| crystal | symmetry | case | method | result |
|---|---|---|---|---|
| Ga$_{2}$InN$_{3}$ | Cm | ε_[010] = -2%, uniaxial | DFT-PBEsol | distance from indium to the furthest atom in its first coordination sphere 2.157 Å; average transverse strain 0.527 % |
| Ga$_{4}$As$_{3}$P | P$\bar{4}$3m | - | DFT-PBE | directional harmonic mean hole mass ⟨1/m$_{h}$*⟩⁻¹ 0.080 m_e |